Compound & Symmetry & System & Theory & Remark & Result \\
\hline
Au$_3$Cu$_7$ & C2/m & - & HSEsol & - & average DOS within approximately ±0.2 eV of the Fermi level 0.222 states/eV per atom \\
Ni$_3$Si & I4/mmm & - & GGA-PBEsol & - & average DOS within approximately ±0.2 eV of the Fermi level 1.018 states/eV per atom \\
(1 1 0)-oriented IrNi$_4$ surface & I4/m & 11.9 Å slab & r²SCAN & - & average DOS within approximately ±0.2 eV of the Fermi level 1.193 states/eV per atom; spin polarisation near the Fermi level -48.13 %; maximum local spin moment 0.928 Bohr magnetons \\
Ni5Ga2Sb & I4/mmm & (100) surface, 7.5 Å film & r²SCAN & doubtful: the average over energy may be far from the value at the Fermi level itself, and can even change the other way & average DOS within approximately ±0.2 eV of the Fermi level 0.595 states/eV per atom \\